First-principles data

Dy<sub>2</sub>FeN<sub>3</sub> [Immm] was studied in PBEsol, where its E<sub>form</sub> equals -1.33 eV/atom.